First-principles data

Na<sub>2</sub>AlH<sub>5</sub> (P4/mmm), +3.6% (110) biaxial strain, out-of-plane dimension fixed by EV93 => strong-absorption onset (α = 10 μm⁻¹) 5.101 eV, reflectance at 589 nm 6.874 %, index of refraction n for 589 nm light 1.711, imaginary part of the refractive index at 589 nm 0.000, index of refraction n for 193 nm light 2.479, imaginary part of the refractive index at 193 nm 0.871
SbN<sub>9</sub> (R-3), at p = 2 GPa by GW (G0W0 from HSE06) => strong-absorption onset (α = 10 μm⁻¹) 5.604 eV, reflectance at 589 nm 12.51 %, index of refraction n for 589 nm light 2.094, imaginary part of the refractive index at 589 nm 0.000, index of refraction n for 193 nm light 3.588, imaginary part of the refractive index at 193 nm 1.407
CaB<sub>2</sub>O<sub>4</sub> (calcium metaborate) (Cccm) by DD-r2SCANH => strong-absorption onset (α = 10 μm⁻¹) 11.45 eV, reflectance at 589 nm 5.111 %, index of refraction n for 589 nm light 1.584, imaginary part of the refractive index at 589 nm 0.000, index of refraction n for 193 nm light 1.661, imaginary part of the refractive index at 193 nm 0.000
GaB<sub>3</sub>NPAs<sub>2</sub> (Cm) by HSE06 hybrid DFT => strong-absorption onset (α = 10 μm⁻¹) 3.285 eV, reflectance at 589 nm 28.16 %, index of refraction n for 589 nm light 3.259, imaginary part of the refractive index at 589 nm 0.096, index of refraction n for 193 nm light 3.049, imaginary part of the refractive index at 193 nm 2.912
CdGeP<sub>2</sub> (cadmium germanium phosphide) (P-4m2), fixed CdSnP<sub>2</sub> cell by mTASK (remark: doubtful: so small a gap may close between the k-points) => strong-absorption onset (α = 10 μm⁻¹) 1.615 eV, reflectance at 589 nm 25.19 %, index of refraction n for 589 nm light 2.824, imaginary part of the refractive index at 589 nm 0.691, index of refraction n for 193 nm light 2.080, imaginary part of the refractive index at 193 nm 2.212; vs experiment: unstrained CdGeP2 (chalcopyrite, I-42d): refractive index = 3.15 (at 10600 nm)
α-silver aluminate, +0.75% strain applied along the [11-20] axis by HLE16 => strong-absorption onset (α = 10 μm⁻¹) 3.744 eV, reflectance at 589 nm 12.41 %, index of refraction n for 589 nm light 2.088, imaginary part of the refractive index at 589 nm 0.000, index of refraction n for 193 nm light 1.231, imaginary part of the refractive index at 193 nm 1.024
PtN2O2 (R-3m), -1.2% uniaxial strain along [1-100] by r2SCAN+D3(BJ) => strong-absorption onset (α = 10 μm⁻¹) 2.610 eV, reflectance at 589 nm 19.78 %, index of refraction n for 589 nm light 2.602, imaginary part of the refractive index at 589 nm 0.000, index of refraction n for 193 nm light 1.853, imaginary part of the refractive index at 193 nm 0.645
Li2BaSiO4 (I-42m), +2% biaxial strain in the (100) plane, other dimensions held by r2SCAN meta-GGA => strong-absorption onset (α = 10 μm⁻¹) 6.516 eV, reflectance at 589 nm 7.414 %, index of refraction n for 589 nm light 1.748, imaginary part of the refractive index at 589 nm 0.000, index of refraction n for 193 nm light 2.201, imaginary part of the refractive index at 193 nm 0.127
Ca<sub>3</sub>Mg<sub>2</sub>Li<sub>2</sub>P<sub>4</sub> (P-3m1) by PBE0 => strong-absorption onset (α = 10 μm⁻¹) 3.651 eV, reflectance at 589 nm 21.18 %, index of refraction n for 589 nm light 2.705, imaginary part of the refractive index at 589 nm 0.000, index of refraction n for 193 nm light 2.332, imaginary part of the refractive index at 193 nm 1.955
B<sub>6</sub>NP<sub>5</sub> (Pmm2), +1.5% (001) biaxial strain by r2SCAN+D4 => strong-absorption onset (α = 10 μm⁻¹) 3.737 eV, reflectance at 589 nm 26.48 %, index of refraction n for 589 nm light 3.119, imaginary part of the refractive index at 589 nm 0.044, index of refraction n for 193 nm light 4.002, imaginary part of the refractive index at 193 nm 3.038
LiBa<sub>4</sub>Bi<sub>3</sub>O<sub>12</sub> (Im-3m) by DD-r2SCANH => strong-absorption onset (α = 10 μm⁻¹) 3.623 eV, reflectance at 589 nm 13.36 %, index of refraction n for 589 nm light 2.152, imaginary part of the refractive index at 589 nm 0.000, index of refraction n for 193 nm light 2.157, imaginary part of the refractive index at 193 nm 0.472
rhombohedral silver bismuth selenide (R-3m) by r2SCAN meta-GGA => strong-absorption onset (α = 10 μm⁻¹) 1.610 eV, reflectance at 589 nm 58.87 %, index of refraction n for 589 nm light 6.829, imaginary part of the refractive index at 589 nm 2.263, index of refraction n for 193 nm light 1.015, imaginary part of the refractive index at 193 nm 1.432
MgCu2SiTe3S (Pc) by M06-SX => strong-absorption onset (α = 10 μm⁻¹) 2.840 eV, reflectance at 589 nm 26.06 %, index of refraction n for 589 nm light 3.085, imaginary part of the refractive index at 589 nm 0.014, index of refraction n for 193 nm light 2.357, imaginary part of the refractive index at 193 nm 2.049
Sn<sub>3</sub>HfS<sub>3</sub>Se<sub>5</sub> (P3m1), -1% (0001) biaxial strain by HLE17 => strong-absorption onset (α = 10 μm⁻¹) 2.055 eV, reflectance at 589 nm 32.80 %, index of refraction n for 589 nm light 3.600, imaginary part of the refractive index at 589 nm 0.518, index of refraction n for 193 nm light 2.054, imaginary part of the refractive index at 193 nm 2.254
ordered Ga<sub>0.8</sub>Al<sub>0.2</sub>P<sub>0.4</sub>As<sub>0.6</sub> (Imm2), -2.4% (010) biaxial strain by DFT (PBEsol) => strong-absorption onset (α = 10 μm⁻¹) 2.222 eV, reflectance at 589 nm 37.46 %, index of refraction n for 589 nm light 4.124, index of refraction n for 193 nm light 1.136, imaginary part of the refractive index at 193 nm 2.756
ZrGeO<sub>4</sub> (zirconium germanate) (C2/m) by GW (G0W0 from HSE06) => strong-absorption onset (α = 10 μm⁻¹) 7.331 eV, reflectance at 589 nm 8.501 %, index of refraction n for 589 nm light 1.823, imaginary part of the refractive index at 589 nm 0.000, index of refraction n for 193 nm light 2.135, imaginary part of the refractive index at 193 nm 0.000
Na<sub>3</sub>CrH<sub>6</sub> (C2/m), -1% (001) biaxial strain by HSE06 hybrid DFT => strong-absorption onset (α = 10 μm⁻¹) 5.340 eV, reflectance at 589 nm 7.977 %, index of refraction n for 589 nm light 1.787, imaginary part of the refractive index at 589 nm 0.000, index of refraction n for 193 nm light 2.036, imaginary part of the refractive index at 193 nm 1.246
ZnN6 (C2), at 6 GPa by vdW-DF2 => strong-absorption onset (α = 10 μm⁻¹) 3.374 eV, reflectance at 589 nm 16.79 %, index of refraction n for 589 nm light 2.388, imaginary part of the refractive index at 589 nm 0.000, index of refraction n for 193 nm light 0.750, imaginary part of the refractive index at 193 nm 1.952
Y2Al3InN6 (P1) by HSE06 hybrid DFT => strong-absorption onset (α = 10 μm⁻¹) 4.342 eV, reflectance at 589 nm 17.68 %, index of refraction n for 589 nm light 2.451, imaginary part of the refractive index at 589 nm 0.000, index of refraction n for 193 nm light 2.752, imaginary part of the refractive index at 193 nm 1.674
chalcopyrite-type CuPN<sub>2</sub>, +2.4% (001) biaxial strain, out-of-plane dimension fixed by HSE06 hybrid DFT => strong-absorption onset (α = 10 μm⁻¹) 4.750 eV, reflectance at 589 nm 14.60 %, index of refraction n for 589 nm light 2.237, imaginary part of the refractive index at 589 nm 0.000, index of refraction n for 193 nm light 2.541, imaginary part of the refractive index at 193 nm 0.828
ordered AlSb<sub>0.5</sub>P<sub>0.5</sub> (I-42d) by HSE06 hybrid DFT => strong-absorption onset (α = 10 μm⁻¹) 3.010 eV, reflectance at 589 nm 27.38 %, index of refraction n for 589 nm light 3.193, imaginary part of the refractive index at 589 nm 0.079, index of refraction n for 193 nm light 1.454, imaginary part of the refractive index at 193 nm 2.710
P (Pa-3) by rev-vdW-DF2 => strong-absorption onset (α = 10 μm⁻¹) 2.107 eV, reflectance at 589 nm 31.21 %, index of refraction n for 589 nm light 3.464, imaginary part of the refractive index at 589 nm 0.464, index of refraction n for 193 nm light 2.776, imaginary part of the refractive index at 193 nm 0.462; vs experiment: P (white, I-43m): refractive index = 2.093 (at 657 nm)
Si (silicon) (P4<sub>2</sub>/mnm) by r2SCAN meta-GGA => strong-absorption onset (α = 10 μm⁻¹) 2.245 eV, reflectance at 589 nm 37.72 %, index of refraction n for 589 nm light 4.162, imaginary part of the refractive index at 589 nm 0.291, index of refraction n for 193 nm light 1.198, imaginary part of the refractive index at 193 nm 2.737; vs experiment: Si (Fd-3m): refractive index = 3.4179 (at 10000 nm, 300 K)
ordered Zn<sub>0.5</sub>Cd<sub>0.5</sub>S<sub>0.5</sub>Se<sub>0.25</sub>Te<sub>0.25</sub> (Fmm2) by GAM => strong-absorption onset (α = 10 μm⁻¹) 2.481 eV, reflectance at 589 nm 23.41 %, index of refraction n for 589 nm light 2.841, imaginary part of the refractive index at 589 nm 0.290, index of refraction n for 193 nm light 1.808, imaginary part of the refractive index at 193 nm 1.699